## AgGa12Zn6 (space group R-3)
DFT (r2SCAN) results
Bader partial charge averaged over Ag sites: -0.31 e
Bader partial charge averaged over Zn sites: 0.05 e
Bader partial charge averaged over Ga sites: 0.00 e

## CaRh4Zn8 (space group I4/mmm)
DFT (r2SCAN) results
CIELAB lightness: 75
CIELAB red-green coordinate a*: 3
colour coordinate b*: 5
CIELAB chroma C*: 6

## CoMo2O10Sb2 (space group C2/c)
r2SCAN+U results
enthalpy of formation: -1.72 eV per atom

## La4PtTe3 (space group Cmmm)
r2SCAN+rVV10 results
λ at the reflectance dip: 580 nm
dip reflectance: 19 %